First-principles data

We ran r2SCAN+rVV10 with PBEsol's Born charges and ε∞ on barium- and fluorine-doped TiO2 anatase (1 Ba in place of titanium and 2 F in place of oxygen in 8 formula units) (most stable ordering identified (P-42m), optimized at zero stress, undistorted anatase axes labeled so that a ≤ b, single-domain state at 0 K and fixed strain) (remark: this method missed its lab check) and found that its mean static relative permittivity is 39.7, its static εr (E ∥ a) is 47.5, its zero-frequency dielectric constant for E ∥ b is 47.5 and its static dielectric tensor component εcc is 24.0.

We ran RPBE ΔSCF on r2SCAN+rVV10 geometries on a C atom (in C5MoO5; bonded to O and Mo, and to 2 Ru of the surface; one of 2 alike) of reacted Mo(CO)6 (split into C5MoO5 (on Al and Ru) and CO (on Al and Ru)) on RuAl(110) (clean surface) (1.00 nm⁻² coverage) (remark: its lab check passed, but had no case like this; other products may be lower) and found that its BE(C 1s) relative to the Fermi edge with single-line experimental calibration is 285.22 eV.

We ran HSE06 (relaxed in HSE06) on H interstitial in amorphous In-Ga-Zn-O (In:Ga:Zn = 3:2:1) (sample-averaged) (remark: a learned potential made the glass; not checked against measurements; the RPA puts such levels lower in energy) and found that its (+1/-1) CTL below the CBM (minimum-energy site for each charge, hydridic H only at -1) is -0.92 eV.

We ran r2SCAN+rVV10 on the reaction Si-O + H2O → Si-OH + H-O of one molecule with one Si-O bond in borosilicate glass with an atomic ratio B:Si = 4:15 (modeled as Si30B8O72) (averaged over 3 representative bonds) (remark: barely checked against measurements; the glass is a bond-switching model; probably about 0.2 eV too low, to judge by coupled cluster on molecules; at some sites a higher saddle may lie on the way) and found that its E(TS) − E(free molecule) − E(empty glass) is 1.25 eV and its barrier height from the molecule's lowest-energy configuration adjacent to the bond is 1.64 eV.

We ran DFT-PBEsol on Zn-substituted Pbca ZrO2 (antipolar orthorhombic), Zn/(all cations) = 6.25%, compensating O vacancy site fraction = 3.12% (no applied stress, one SQS realization with cell contents Zr30Zn2O62) (remark: not checked against measurements) and found that its shortest lattice parameter of the pseudocubic cell is 5.028 Å, its intermediate pseudocubic lattice parameter is 5.098 Å and its maximum pseudocubic lattice parameter is 5.207 Å.

We ran CCSD(T)//ωB97X-D3(BJ) on the electron-induced heterolytic cleavage MoCl(OH) → Mo(OH)⁺ + Cl⁻ in the gas phase (remark: not checked against measurements) and found that its thermodynamic threshold energy at 0 K is 8.29 eV.

When an In atom (neighbours O at 2.07, 2.11, 2.13, 2.19 and 2.27 Å; nearest metal In at 3.13 Å; 3.12 Å from the defect) at interstitial H (charge +1; as a hydroxyl; nearest metals In at 2.7 Å, In at 2.8 Å, In at 2.9 Å, In at 3.0 Å and In at 3.1 Å) in amorphous indium gallium zinc oxide with an atomic ratio of In:Ga:Zn = 4:1:1 is calculated with LAK on r2SCAN geometries (remark: such values missed their lab check, which had only other elements; a learned potential made the glass; includes a lasting rearrangement of the glass), the ¹¹⁵In quadrupolar coupling constant C_Q is 291 MHz and the quadrupolar asymmetry parameter ηQ is 0.66.

We ran r2SCAN+rVV10//rev-vdW-DF2 on Al(N(CH3)2)(Me-amd) adsorbed on Al/Ir-terminated IrAl(110) (Me-amd: N,N'-dimethylacetamidinate) (remark: the same calculation in rev-vdW-DF2 missed its lab check) and found that its reaction energy to form it from solid aluminum and gaseous CH4, NH3 and H2 is 2.81 eV.

When the gas-phase ligand-exchange reaction TaF5 + TiCl4 → TaClF4 + TiCl3F is calculated with collision-limit rate theory on CCSD(T)//ωB97X-D3(BJ) (remark: not checked against measurements; no saddle was found, and the real rate may be far lower), the upper-bound log₁₀[k∞(100 °C)/(cm³ molec⁻¹ s⁻¹)] is -10.9, the upper-bound log₁₀[k∞(200 °C)/(cm³ molec⁻¹ s⁻¹)] is -10.4, the upper-bound log₁₀[k∞(300 °C)/(cm³ molec⁻¹ s⁻¹)] is -10.1 and the upper-bound log₁₀[k∞(400 °C)/(cm³ molec⁻¹ s⁻¹)] is -9.9.

When polar o-Hf0.5Zr0.5O2 with 6.25% of the cations replaced by Ce (epitaxially strained to the (001) plane of the polar phase at +1% biaxial strain, in its own lowest-energy orientation, single Hf15Zr15Ce2O64 SQS) is calculated with r2SCAN+rVV10 (remark: not checked against measurements), the energy referenced to the polar Pca21 film is -4.5 meV per formula unit.

We ran DFT-r2SCAN on N on O's site in amorphous Ga-Zn oxide (Ga:Zn = 1:1) (charge +1, as N bonded to an O, with O bonded to Zn at 2.04 Å, Zn at 2.12 Å, Zn at 2.13 Å, and N bonded to Ga at 1.95 Å, Zn at 2.02 Å, Ga at 2.03 Å) (remark: a learned potential made the glass; the holes would rather be in the valence band) and found that its r(O–N) is 1.517 Å, its highest harmonic vibrational frequency of the defect atoms (host fixed) is 790 1/cm, its q_Bader of that O is -0.89 e and its q_Bader of that N is -0.89 e.

We ran rev-vdW-DF2//r2SCAN+rVV10 on the reaction MoCl5 → MoCl5* (between the inhibitors) at a full inhibitor layer of 1-octanethiol (bound by OctSH → C8H17S* + ½ H2; 5.9 per nm²), less one molecule per cell, on bare Mo(110) (1.54 nm² cell) (remark: not checked against measurements; its electronic state is in doubt; the inhibitors move aside, over an unknown barrier; the reference layer relaxed to a lower form) and found that its ΔEr for forming the adsorbed products from the non-interacting reactants is -4.05 eV.

When aniline adsorbed on 4H-SiC(0001), with one OH on each top Si atom (undissociated, 1.02 molecules/nm²) is calculated with rev-vdW-DF2//r2SCAN+rVV10 (remark: not checked against measurements; an idealized termination), the binding energy to the surface (negative if bound) is -0.56 eV.

When the etch step (*CH2)2(*O)SiF + H(g) → (*CH2)(*O)SiHF + *CH2• (H• breaking the Si-C back bond, from the Si side; CH2 in place of two of the site's O neighbours) on α-cristobalite SiO2(101) with 4.9 single silanols per nm² (1.63 nm² cell) is calculated with HSE06-D3(BJ)//r2SCAN+rVV10 (remark: not checked against measurements), the adsorption energy before reaction (negative if bound) is -0.02 eV and the reaction energy from the separated reactants to the product is 0.27 eV.

When Cr on Al's site in alpha-Al2O3 [R-3c] (charge 0, spin 3/2, about C3 symmetry, nucleus: O with 3 Al at 1.84 to 1.96 Å and 1 Cr at 1.94 Å, 1.94 Å from the atom with the most spin, mean of 3 alike) is calculated with r2SCAN on HSE06 geometries, the quadrupolar coupling constant χ of oxygen-17 is 2.34 MHz and the atomic spin population (Voronoi partitioning) is 0.040 electrons.

When a Si dangling bond (backed by three Si) with N in place of the Si near the interface of HfO2 on Si(001) (0.7 Å into the Si from interface 2, the lower (001) face of Si against HfO2) is calculated with DFT-HSE06 (remark: one site in one model; its depth differs with its charge), the integrated spin density in charge state -2 is 0.00 μB, the shortest interatomic distance from the N atom to a bonded neighbour, Si, charge state -2 is 1.775 Å and the Q(N) from IAO analysis, charge state -2 is -1.05 e.

We ran transition-state theory on ωB97M-V//PBE0-D3(BJ) on the gas-phase reaction InMe2(dmp) + HF → InMeF(dmp) + CH4 (dmp: 3-dimethylaminopropyl) (remark: not checked against measurements; the barrier from the reactants' complex may be much higher) and found that its log10 k_eff (s⁻¹) per molecule at 100 Pa co-reactant pressure and 200 °C is 0.6, its log10 k_eff (s⁻¹) per molecule at 100 Pa co-reactant pressure and 300 °C is 0.9 and its log10 k_eff (s⁻¹) per molecule at 100 Pa co-reactant pressure and 400 °C is 1.1.

We ran DFT-HSE06 on interstitial H in HfZrO4 [Pc] (polar orthorhombic phase, Hf and Zr in alternate (001) planes, charge 0, spin 1/2, about C1 symmetry, nucleus: O with 2 Hf at 2.12 to 2.27 Å and 2 Zr at 2.14 to 2.22 Å, 2.22 Å from the atom with the most spin) (remark: this charge is never the stable one; the sign means little, as η is near 1) and found that its quadrupolar coupling constant χ of oxygen-17 is -1.15 MHz and its electric field gradient asymmetry parameter is 1.

We ran RPBE on CO adsorbed on bare Co(0001) (coverage 1.19 per nm², intact) (remark: the same calculation in r2SCAN+rVV10 missed its lab check) and found that its binding energy to the surface (negative if bound) is -1.26 eV.

When Ti:ZrO2 in the antipolar Pbca phase, 6.25 cation% Ti (epitaxially strained to the (001) plane of the polar phase at +1% biaxial strain, in its own lowest-energy orientation, single Zr30Ti2O64 SQS) is calculated with HSE06 on r2SCAN+rVV10 geometries (remark: not checked against measurements), the HOMO energy relative to the polar Pca2_1 film, anion-aligned is -0.11 eV and the CBO with respect to the polar Pca21 film, aligned at the anions is -0.18 eV.

When the binding of the C5H7O2⁻ anion to [Co(H2O)6]²⁺ yielding [Co(C5H7O2)(H2O)4]⁺ + 2 H2O in water (ligand, in any protonation state: acetylacetonate) is calculated with ωB97M-V/SMD//B3LYP-D4 with 12 explicit outer waters (remark: this method missed its lab check; the method's mean absolute error on like measurements is 1.8 log units), the log stability constant (log₁₀ K) at 25 °C is 7.8 and the ΔG°_rxn(25 °C) is -44.2 kJ/mol.

We ran scalar-relativistic ωB97M-V on an isolated neutral I–Re atom pair (lowest electronic state found, head-on collision, vs. center-of-mass energy) (remark: not checked against measurements) and found that its minimum internuclear distance at a collision energy of 300 eV is 1.013 Å, its minimum internuclear distance at a collision energy of 1000 eV is 0.756 Å and its minimum internuclear distance at a collision energy of 3000 eV is 0.557 Å.

When an O atom (bonded to 1 Ga and 2 Zn; 3.37 Å from the defect) at an O vacancy (charge 0; the missing O was bonded to 2 Ga and 1 Zn; nearest metals Ga at 1.5 Å, Ga at 1.8 Å, Ga at 3.2 Å, Zn at 3.3 Å and Zn at 3.4 Å) in amorphous indium gallium zinc oxide with an atomic ratio of In:Ga:Zn = 1:1:2 is calculated with DFT-r2SCAN (remark: not checked against measurements; a learned potential made the glass; includes a lasting rearrangement of the glass; with the core hole its sign may differ), the O 1s XPS binding energy shift (initial-state approximation) referenced to the mean of all O sites in the defect-free film is -0.62 eV and the change in the atom's initial-state O 1s binding energy on introducing the defect is -0.12 eV.

We ran DFT-r2SCAN on an O atom (bonded to 1 Ga and 2 Zn; 3.64 Å from the defect) at an O vacancy (charge +2; the missing O was bonded to 2 In and 2 Zn; nearest metals Zn at 2.2 Å, In at 2.3 Å, In at 2.4 Å, Zn at 2.5 Å and Zn at 3.4 Å) in InGaZnO4 in the amorphous phase (remark: such values missed their lab check; a learned potential made the glass) and found that its oxygen-17 quadrupolar coupling C_Q is 5.07 MHz and its quadrupolar asymmetry parameter ηQ is 0.17.